Calculated properties

Compound	Symmetry	System	Functional	Remark	Specific surface energy [J/m²]
Ba2Pd2Zn	C2/c	(100) surface	DFT-r2SCAN	-	0.45
Ir2ZnAl	Fm-3m	(331) face	DFT-r2SCAN	-	2.57
Rb2YbI2Cl2	I4/mmm	(110) face	r2SCAN+rVV10	may be polar	0.51
α-HfSb2	-	(110) face	DFT-r2SCAN	-	0.89
wurtzite LaN	-	(21-30) face	r2SCAN+rVV10	-	0.99
Hf7Ti4N12	R-3m	(0001) face	DFT-r2SCAN	-	0.06
HfHg	P4/mmm	(001) face	r2SCAN+rVV10	-	2.04
BaNiP	P63/mmc	(10-11) surface, no spin	DFT-PBE	-	0.76
KNi2P2	I4/mmm	(001) face, another cut, no spin	DFT-PBE	-	0.47
BaPd3	Pm-3m	(210) face, another cut	DFT-PBE	perhaps lowered by a distortion	0.42
LaIr2Sn2	P4/nmm	(100) face	DFT-PBE	-	0.92
LaCuSi	P6_3/mmc	(0001) face	DFT-r2SCAN	-	1.40